Simulation summary

With r2SCAN+D3(BJ)-ATM, we obtain for a neutral H interstitial in Hf8Ga2C3N3 in P-3m1 (48-atom cell, from the pure elements) an energy of formation of -0.1 eV.

With MS-B86bl, we obtain for the point defect Ag_Si in 1T-silicon ditelluride (1 of 9 replaced) (remark: doubtful: it includes the strain energy of another functional's geometry) a ΔE_sub of 0.0 eV.

With PBEsol, we obtain for orthorhombic Cu3 Hf1 in Pmmn a cell volume per atom of 14 Å^3/atom.

With HSE06, we obtain for the point defect He_i (q = 0) in orthorhombic B2 Ir3 in Fdd2 (30-atom simulation cell, Ir-rich chemical potentials) (remark: doubtful: it includes the strain energy of another functional's geometry) an energy of formation of 4.0 eV.

Calculations on a (10-10) slab of rhombohedral Co1 Ir1 La6 in R-3 (slab thickness = 7.8 Å) with HISS yield an E_vac − EF of 2.7 eV.

Calculations on a (110) slab of orthorhombic Cu1 Pt1 in Pmc21 (slab thickness = 7.9 Å) with PBEsol yield an E_vac − EF of 5.1 eV.

With TPSS, we obtain for a (001) slab of monoclinic Br4 I2 K2 Ti1 in C2/m (slab thickness = 12.5 Å) an electron affinity χ of 4.6 eV.

When Mg2Si (Fm-3m) is measured, a = 6.39 Å (fluorite, X-ray powder diffraction) and the density is 1.94 g/cm³ (cubic, 298 K). Calculations on Mg2Si in Fm-3m with r²SCAN yield a unit-cell edge length a of 6.328 angstrom, a ρ_calc of 2.010 g/cm3, an average nearest-neighbor distance ⟨dNN⟩ of 2.740 angstrom and a mean separation ⟨d⟩ between magnesium and its 4 closest neighbors of 2.740 angstrom.

With PET-OMat-S (machine-learned potential), we obtain for the (110) surface of MnPd2Sn in Fm-3m (4.5 Å film) a γ_surf of 1.0 J/m².

Calculations on a (010) slab of orthorhombic Hg1 Mg1 S3 Zn1 in Imm2 (slab thickness = 8.0 Å) with PET-OMat-S (machine-learned potential) yield a γ_surf of 0.4 J/m².

Calculations on Sb substituting for Si in Ga2SiS in I-42d (25% Sb) with HSE06 yield a calculated largest Eg near the Fermi energy of 1.710 eV and a calculated highest occupied to lowest unoccupied eigenvalue gap of 0.000 eV.

Calculations on a (11-20) slab of trigonal Al1 Ga2 Pd2 in P-3m1 (slab thickness = 8.4 Å) with r2SCAN+rVV10 yield an E_vac − EF of 4.8 eV.